According to RPBE, interphase-boundary diffusion of F along coincidence-matched Rh(111)/N-terminated WC-prototype TaN(0001) (matched at 16:13 surface cells, rotated by 13.9°, TaN strained by 1.5% and 1.5%) (remark: the same calculation in r2SCAN missed its lab check; an idealized interface) has a relative stability of substitutional F (energy above the lowest-energy F state there) of 0.22 eV and a substitutional fluorine–rhodium vacancy pair energy relative to the most stable fluorine state there of 0.00 eV.
According to r2SCAN, intergranular diffusion of fluorine along the Σ3(112)[11̄0] symmetrical tilt boundary of bcc molybdenum (remark: this method missed its lab check) has a relative stability of substitutional F (energy above the lowest-energy F state there) of 0.22 eV and a relative energy of interstitial F, referenced to the most stable F state there of 0.00 eV.